DFT results

* clean (111) face of CoSi₂ exposing a Si-Co-Si triple layer, reaction [C6H6N]* + Ru(tmm)(CO)3 → [C6H6N]Ru(tmm)(CO)2* + CO (Ru(tmm)(CO)3 = tricarbonyl(trimethylenemethane)ruthenium) at a full inhibitor layer of aniline (bound by aniline → C6H6N* + H*; 3.6 per nm²), less one molecule per cell,, 1.10 nm² slab cell, gas phase at 10 Pa: transition-state theory on r2SCAN+rVV10 (remark: not checked against measurements; with estimated vibrations) Arrhenius activation energy of desorption of the gaseous product (250 °C) 1.73 eV, log10 of the prefactor of desorption of the gaseous product in s⁻¹ (250 °C) 16.4, log10 of the rate constant of desorption of the gaseous product in s⁻¹ (250 °C) -0.3
* amorphous HfO2 with 6.7 OH per nm², reaction C2H5* + H2O → C2H6O + H* at a full inhibitor layer of iodoethane (bound by EtI → C2H5* + I*; 1.7 per nm²), 1.19 nm² cell, gas at 10 Pa: transition-state theory on ωB97M-V//r2SCAN+rVV10 (remark: r2SCAN+rVV10 missed its lab check on layers' densities and losses; one patch of a glass that a learned potential made; other bonds change too) Arrhenius activation energy of desorption of the gaseous product (250 °C) 0.98 eV, log10 of the rate constant of desorption of the gaseous product in s⁻¹ (250 °C) 8.0
* amorphous Ta₂O₅ surface bearing 4.7 OH groups per nm², reaction C2H5O* + H2 → EtOH + H* at a full inhibitor layer of ethanol (bound by EtOH + OH* → C2H5O* + H2O; 4.7 per nm²), 1.27 nm² slab cell, gas phase at 10 Pa: transition-state theory on HSE06-D3(BJ)//r2SCAN+rVV10 (remark: r2SCAN+rVV10 missed its lab check on layers' densities and losses; one patch of a glass that a learned potential made; the slab has a lower form; with estimated vibrations) Arrhenius activation energy of desorption of the gaseous product (250 °C) 0.62 eV, log10 of the rate constant of desorption of the gaseous product in s⁻¹ (250 °C) 11.9
* a-WO₃ with 4.1 OH/nm² (W native oxide model), reaction C4H10O3P* + H2 → BuPO3H2 + H* at a full inhibitor layer of butylphosphonic acid (bound by BuPO3H2 + OH* → PC4H10O3* + H2O; 1.4 per nm²), 1.46 nm² slab cell, gas phase at 10 Pa: transition-state theory on HSE06-D3(BJ)//r2SCAN+rVV10 (remark: r2SCAN+rVV10 missed its lab check on layers' densities and losses; one patch of a glass that a learned potential made; other bonds change too) Arrhenius activation energy of desorption of the gaseous product (250 °C) 1.23 eV, log10 of the rate constant of desorption of the gaseous product in s⁻¹ (250 °C) 8.7
* bare ruthenium(0001), reaction [C2H3O2]* + Ru(acac)2(CO)2 → [C2H3O2]Ru(acac)2(CO)* + CO (Ru(acac)2(CO)2 = bis(acetylacetonato)dicarbonylruthenium) at a full inhibitor layer of acetic acid (bound by AcOH → C2H3O2* + ½ H2; 7.6 per nm²), less one molecule per cell,, 1.57 nm² slab cell, gas phase at 10 Pa: transition-state theory on r2SCAN+rVV10 (remark: not checked against measurements; the separated products may be too high; with estimated vibrations) Arrhenius activation energy of desorption of the gaseous product (250 °C) 0.31 eV, log10 of the prefactor of desorption of the gaseous product in s⁻¹ (250 °C) 15.4, log10 of the rate constant of desorption of the gaseous product in s⁻¹ (250 °C) 12.4
* bare W(110), reaction C5H14NSi* + H2 → SiMe3(NMe2) + H* at a full inhibitor layer of (dimethylamino)trimethylsilane (bound by SiMe3(NMe2) → SiC5H14N* + ½ H2; 2.0 per nm²), 1.48 nm² cell, gas at 10 Pa: transition-state theory on optB88-vdW//r2SCAN+rVV10 (remark: r2SCAN+rVV10 missed its lab check on layers' densities and losses) Arrhenius activation energy of desorption of the gaseous product (250 °C) 1.00 eV, log10 of the rate constant of desorption of the gaseous product in s⁻¹ (250 °C) 9.2
* native oxide of molybdenum, modeled as amorphous MoO₃ with 4.1 OH per nm², reaction O-H* + Hf(NMe2)4 → O-Hf(NMe2)3* + HNMe2 (Hf(NMe2)4 = tetrakis(dimethylamido)hafnium) at a full inhibitor layer of bis(dimethylamino)dimethylsilane (bound by SiMe2(NMe2)2 + H* → SiC4H12N* + C2H7N; 2.0 per nm²), less one molecule per cell,, 1.46 nm² slab cell, gas phase at 10 Pa: transition-state theory on rev-vdW-DF2//r2SCAN+rVV10 (remark: not checked against measurements; its electronic state is in doubt; one patch of a glass that a learned potential made; with estimated vibrations) Arrhenius activation energy of desorption of the gaseous product (250 °C) 0.84 eV, log10 of the rate constant of desorption of the gaseous product in s⁻¹ (250 °C) 10.7
* amorphous SiO2 with 4.1 OH per nm², reaction O-H* + Ta(NtBu)(NMe2)3 → O-Ta(NtBu)(NMe2)2* + HNMe2 (Ta(NtBu)(NMe2)3 = (tert-butylimido)tris(dimethylamido)tantalum) at a full inhibitor layer of (dimethylamino)trimethylsilane (bound by SiMe3(NMe2) + H* → SiC3H9* + C2H7N; 2.8 per nm²), less one molecule per cell,, 1.45 nm² cell, gas at 10 Pa: transition-state theory on ωB97M-V//r2SCAN+rVV10 (remark: not checked against measurements; one patch of a glass that a learned potential made; the slab has a lower form; with estimated vibrations) Arrhenius activation energy of desorption of the gaseous product (250 °C) 0.70 eV, log10 of the rate constant of desorption of the gaseous product in s⁻¹ (250 °C) 11.5
* bare Cu(111), reaction [C6H6N]* + HfCp2Me2 → Me* + [C6H6N]Hf(C5H5)2Me (HfCp2Me2 = bis(cyclopentadienyl)dimethylhafnium) at a full inhibitor layer of aniline (bound by aniline → C6H6N* + ½ H2; 5.4 per nm²), less one molecule per cell,, 1.48 nm² cell, gas at 10 Pa: transition-state theory on rev-vdW-DF2//r2SCAN+rVV10 (remark: not checked against measurements; a surface atom is drawn up, over an unknown barrier; with estimated vibrations) Arrhenius activation energy of desorption of the gaseous product (250 °C) 1.07 eV, log10 of the rate constant of desorption of the gaseous product in s⁻¹ (250 °C) 8.6
* wurtzite CoO(0001) with 5.7 bridging OH per nm² (a model of cobalt's native oxide), reaction C3H9OSi* + H2O → C3H10OSi + OH* at a full inhibitor layer of (dimethylamino)trimethylsilane (bound by SiMe3(NMe2) + H* → SiC3H9* + C2H7N; 2.8 per nm²), 1.40 nm² cell, gas at 10 Pa: transition-state theory on optB88-vdW//r2SCAN+rVV10 (remark: r2SCAN+rVV10 missed its lab check on layers' densities and losses; this method nearly closes the oxide's gap) Arrhenius activation energy of desorption of the gaseous product (250 °C) 1.03 eV, log10 of the rate constant of desorption of the gaseous product in s⁻¹ (250 °C) 8.9
* bare Rh(111), reaction [C6H6N]* + HfCl4 → Cl* + [C6H6N]HfCl3 at a full inhibitor layer of aniline (bound by aniline → C6H6N* + ½ H2; 3.0 per nm²), 0.99 nm² cell, gas at 10 Pa: transition-state theory on rev-vdW-DF2//r2SCAN+rVV10 (remark: not checked against measurements; its electronic state is in doubt; r2SCAN+rVV10's magnetism here may be an artefact; the separated products may be too high; with estimated vibrations) Arrhenius activation energy of desorption of the gaseous product (250 °C) 1.38 eV, log10 of the rate constant of desorption of the gaseous product in s⁻¹ (250 °C) 5.6
* dimerized Ge(100)-(2×1) surface saturated with one H atom per dimer atom, reaction Ge-H* + MoF6 → Ge-F* + MoHF5, 1.28 nm² slab cell, gas phase at 10 Pa: transition-state theory on r2SCAN+rVV10 (remark: not checked against measurements) Arrhenius activation energy of desorption of the gaseous product (250 °C) 0.73 eV, log10 of the prefactor of desorption of the gaseous product in s⁻¹ (250 °C) 17.4, log10 of the rate constant of desorption of the gaseous product in s⁻¹ (250 °C) 10.4
* bare C54-phase TiSi₂(001), reaction C5H4N* + H2 → pyridine + H* at a full inhibitor layer of pyridine (bound by pyridine → C5H4N* + H*; 3.8 per nm²), 1.57 nm² slab cell, gas phase at 10 Pa: transition-state theory on optB88-vdW//r2SCAN+rVV10 (remark: r2SCAN+rVV10 missed its lab check on layers' densities and losses; may be too slow, as its settled product isn't used; other bonds change too; the slab has a lower form) Arrhenius activation energy of desorption of the gaseous product (250 °C) 1.31 eV, log10 of the rate constant of desorption of the gaseous product in s⁻¹ (250 °C) 4.5
* Si₃N₄ (amorphous, 4.3 F and 4.3 NH per nm² of surface), reaction N-H* + Ru(EtCp)2 → N-Ru(EtCp)* + EtCpH (Ru(EtCp)2 = bis(ethylcyclopentadienyl)ruthenium), 1.16 nm² slab cell, gas phase at 10 Pa: transition-state theory on optB88-vdW//r2SCAN+rVV10 (remark: not checked against measurements; its edge-sharing tetrahedra may be unusually reactive; one patch of a glass that a learned potential made; the slab has a lower form) Arrhenius activation energy of desorption of the gaseous product (250 °C) 1.66 eV, log10 of the rate constant of desorption of the gaseous product in s⁻¹ (250 °C) 3.6
* TiN(111), with a full layer of NH in the places of the next N, reaction Mo(CO)6 → Mo(CO)5* + CO, 0.93 nm² cell, gas at 10 Pa: transition-state theory on rev-vdW-DF2//r2SCAN+rVV10 (remark: not checked against measurements) Arrhenius activation energy of desorption of the gaseous product (250 °C) 0.10 eV, log10 of the rate constant of desorption of the gaseous product in s⁻¹ (250 °C) 12.6
* bare Pt(111), reaction C4H10O3P* + H2O → BuPO3H2 + OH* at a full inhibitor layer of butylphosphonic acid (bound by BuPO3H2 → PC4H10O3* + ½ H2; 4.8 per nm²), 1.67 nm² cell, gas at 10 Pa: transition-state theory on rev-vdW-DF2//r2SCAN+rVV10 (remark: r2SCAN+rVV10 missed its lab check on layers' densities and losses; other bonds change too) Arrhenius activation energy of desorption of the gaseous product (250 °C) 1.50 eV, log10 of the rate constant of desorption of the gaseous product in s⁻¹ (250 °C) 6.3